Calculated properties

1. Si<sub>2</sub>H<sub>6</sub>(a) → SiH<sub>3</sub>SiH<sub>2</sub>(a) + H(a) on the Mo(110) surface with a preadsorbed iodine density of 6.2 atoms/nm², 1.12 nm² cell: RPBE//rev-vdW-DF2 (remark: it may split as it lands; the saddle is mainly another motion than the bond's breaking; a reactant or product has no intact minimum; the reactant is unbound in this method, so this means little) forward barrier E<sub>a</sub>,fwd, referenced to the adsorbed reactant 0.67 eV
2. layered hexagonal (held flat) AlN with Mg on 12.5% of the cation sites and Hf on 12.5% of the cation sites, with the dopants filling adjacent basal planes in turn, stress-free, Al36Mg6Hf6N48 cell: r2SCAN+rVV10 mean Bader charge on Mg atoms 1.71 e, mean Bader charge on Al atoms 2.52 e, mean Bader charge on Hf atoms 2.34 e, mean Bader charge on N atoms -2.39 e
3. a Si dangling bond (backed by two Si and one O) with P in place of the Si near the interface of HfSiO4 on Si(001), 0.7 Å into the Si from interface 1, the upper (001) face of Si against HfSiO4: r2SCAN (remark: one site in one model; one charge is only metastable; the same calculation in HSE06 missed its lab check) 0/-1 CTL with respect to the VBM of Si 1.33 eV, 0/-2 CTL with respect to the VBM of Si 1.12 eV, -1/-2 CTL with respect to the VBM of Si 0.91 eV
4. InGaZnO<sub>4</sub> (amorphous, surface OH: 6.9 nm⁻²), band of the Ga-O stretch of O bonded to Ga and W (one mode per cell) at the reacting site after the step O-H* + WF6 → O-WF5* + HF, 1.2 nm² cell: PBEsol (remark: one small patch, and a learned potential made the glass; the product may have lower forms) average bond length for the stretching mode 1.895 Å
5. amorphous ternary oxide containing indium and zinc in a mole ratio of 1 to 2, Zn atom (bonded to 4 O at 1.94 to 2.02 Å), defect-free, quenched sample 6: r2SCAN (remark: such values missed their lab check; a learned potential made the glass; the sign means little, as η is near 1) ⁶⁷Zn quadrupolar coupling constant C_Q 21.3 MHz, η<sub>Q</sub> 0.97
6. corundum (Al<sub>2</sub>O<sub>3</sub>), As atom occupying an Al lattice site (As<sub>Al</sub>), net spin 0 μB at charge 0 and 1 μB at charge -1: DD-r2SCAN (remark: such values missed their lab check) vertical photoluminescence energy for electron capture at charge 0 0.34 eV, vertical excitation energy from the defect level to the CBM, initial charge state -1 5.41 eV, vertical emission energy for radiative capture of a hole by the defect in charge state -1 4.74 eV, vertical optical ionization energy, hole to the valence band, initial charge state 0 9.81 eV
7. Si(001)/SiO<sub>2</sub>/Hf<sub>0.5</sub>Zr<sub>0.5</sub>O<sub>2</sub> stack, Zr atom (bonded to 6 O at 2.01 to 2.34 Å; 2.2 Å from the defect's centre; 3.1 Å into the amorphous Hf0.5Zr0.5O2 from the SiO2/Hf0.5Zr0.5O2 interface nearest the channel's lower face) at an O vacancy (charge 0; 0.9 Å into the amorphous Hf0.5Zr0.5O2 from the SiO2/Hf0.5Zr0.5O2 interface nearest the channel's lower face) in a stack: r2SCAN ΔSCF on HSE06 geometries (remark: atoms' shifts narrowly missed their lab check; one small model of the interface; without the defect, a final state kept from drawing electrons into an empty level; a final state kept from drawing electrons into an empty level) change in the same atom's Zr 3d binding energy on introducing the defect -0.36 eV
8. gas-phase reaction of Pt(CH<sub>3</sub>)<sub>2</sub>(CO)<sub>2</sub> with GeH<sub>4</sub> giving the oxidative-addition product PtH(GeH<sub>3</sub>)(CH<sub>3</sub>)<sub>2</sub>(CO)<sub>2</sub>: ωB97M-V//ωB97X-D3(BJ) (remark: this method missed its lab check on activation energies) 298 K activation enthalpy for the singlet channel measured from the separated-reactant asymptote 81.9 kJ/mol